First-principles data

Within r2SCAN, W₅Ti₃ intermetallic (Pm, No. 6) is found to have a mean distance from the Ti site to its first shell of neighbours of 2.910 Å.